DFT-HSE06 gives C on Al's site next to Mg on Al's site in alpha-Al2O3 [R-3c] (charge +1, spin 1/2, about C1 symmetry, nucleus: O with 4 Al at 1.87 to 2.02 Å, 2.49 Å from the atom with the most spin) a net p spin on the atom (in its PAW sphere) of 0.094 electrons.
DFT-HSE06 gives Ca on Zr's site next to Ti on Zr's site in monoclinic ZrO2 [P21/c] (charge -1, spin 1/2, about C1 symmetry, nucleus: O with 3 Zr at 2.16 to 2.20 Å and 1 O at 2.17 Å, with the most spin) (remark: this charge is never the stable one) a net p spin on the atom (in its PAW sphere) of 0.498 electrons.
DFT-HSE06 gives a vacant N site adjacent to Be on the Al site in 2H-aluminum nitride (charge -1, spin 1/2, about Cs symmetry, nucleus: N with 4 Al at 1.88 to 1.91 Å, 1.91 Å from the atom with the most spin, mean of 2 alike) a net p spin on the atom (in its PAW sphere) of 0.014 electrons.
DFT-HSE06 gives an interstitial Li atom adjacent to Lu on the Hf site in monoclinic hafnium oxide (charge +1, spin 1/2, about C1 symmetry, nucleus: O with 3 Hf at 2.04 to 2.17 Å, 2.72 Å from the atom with the most spin) a net p spin on the atom (in its PAW sphere) of 0.062 electrons.
DFT-HSE06 predicts that Sn on Ga's site next to interstitial O in β-Ga2O3 [C2/m] (charge 0, spin 1/2, on the Ga site with 6 O at a mean 2.00 Å, about C1 symmetry, nucleus: O with 3 Ga at 1.84 to 1.93 Å, 2.15 Å from the atom with the most spin) (remark: this charge is never the stable one) has a net p spin on the atom (in its PAW sphere) of 0.146 electrons.
DFT-HSE06 gives Cu on Y's site in cubic Y2O3 [Ia-3] (charge +2, spin 1, on the Y site with 6 O at a mean 2.28 Å, about C1 symmetry, nucleus: O with 3 Y at 2.30 to 2.36 Å, with the most spin, mean of 2 alike) (remark: a lower, rearranged state exists) a net p spin on the atom (in its PAW sphere) of 0.682 electrons.
DFT-HSE06 predicts that Os on the Ge site in rutile germanium dioxide (charge +1, spin 3/2, about D2h symmetry, nucleus: O with 2 Ge at 1.90 to 1.95 Å and 1 Os at 1.93 Å, 1.93 Å from the atom with the most spin, mean of 4 alike) (remark: the ground state is unsure) has a net p spin on the atom (in its PAW sphere) of 0.090 electrons.
DFT-HSE06 gives W on the Hf site in HZO [Pc] (polar orthorhombic phase, Hf and Zr in alternate (001) planes, charge 0, spin 1, about C1 symmetry, nucleus: O with 1 W at 2.04 Å, 1 Hf at 2.13 Å and 1 Zr at 2.16 Å, 2.04 Å from the atom with the most spin) a net p spin on the atom (in its PAW sphere) of 0.018 electrons.
DFT-HSE06 gives N on the O site adjacent to Hf on the Si site in quartz (silica) [P3221] (charge +1, spin 1, about C1 symmetry, nucleus: O with 1 Si at 1.62 Å and 1 Hf at 1.91 Å, 2.73 Å from the atom with the most spin) a net p spin on the atom (in its PAW sphere) of 0.033 electrons.
DFT-HSE06 gives Pd on the Si site in beta-silicon nitride [P63/m] (charge -3, spin 1/2, about C1 symmetry, nucleus: N with 3 Si at 1.72 to 1.77 Å, 4.73 Å from the atom with the most spin) a net p spin on the atom (in its PAW sphere) of 0.006 electrons.
DFT-HSE06 gives Ti on the Hf site adjacent to a Si antisite on the Hf site in hafnium silicate [I41/amd] (charge +1, spin 1/2, about C1 symmetry, nucleus: O with 1 Si at 1.56 Å and 1 Hf at 2.01 Å, 2.63 Å from the atom with the most spin) a net p spin on the atom (in its PAW sphere) of 0.040 electrons.
DFT-HSE06 gives Os on the Mg site in rock-salt magnesium oxide (charge -1, spin 1/2, about D4h symmetry, nucleus: O with 5 Mg at 1.90 to 2.07 Å and 1 Os at 2.43 Å, 2.43 Å from the atom with the most spin, mean of 2 alike) a net p spin on the atom (in its PAW sphere) of 0.080 electrons.
DFT-HSE06 gives Mn on the Ga site adjacent to In on the Ga site in wurtzite gallium nitride (charge +1, spin 3/2, about C1 symmetry, nucleus: N with 1 Mn at 1.88 Å and 3 Ga at 1.99 to 2.01 Å, 1.88 Å from the atom with the most spin) a net p spin on the atom (in its PAW sphere) of -0.081 electrons.
DFT-HSE06 gives Si on B's site next to interstitial H in h-BN [P63/mmc] (at the measured lattice, charge +1, spin 1/2, about Cs symmetry, nucleus: N with 2 B at 1.43 to 1.44 Å and 1 Si at 1.69 Å, 1.69 Å from the atom with the most spin, mean of 2 alike) (remark: this charge is never the stable one) a net p spin on the atom (in its PAW sphere) of 0.036 electrons.
DFT-HSE06 predicts that Cu on Zn's site next to Sn on Zn's site in wurtzite ZnO [P63mc] (charge +2, spin 1/2, about C1 symmetry, nucleus: O with 1 Cu at 1.90 Å and 3 Zn at 1.97 to 2.00 Å, 1.9 Å from the atom with the most spin) has a net p spin on the atom (in its PAW sphere) of 0.045 electrons.
DFT-HSE06 gives Rh on the Sn site in rutile tin dioxide [P42/mnm] (charge 0, spin 1/2, about D2h symmetry, nucleus: O with 1 Rh at 1.97 Å and 2 Sn at 2.10 Å, 1.97 Å from the atom with the most spin, mean of 2 alike) a net p spin on the atom (in its PAW sphere) of 0.077 electrons.